First-principles data

an optimally tuned hybrid (PBE-based) gives monoclinic HgF2·H2O [P21/c] a tuned short-range Fock exchange fraction α of 35.6 % and a Wannier function spread (tuning orbital) of 0.60 Å².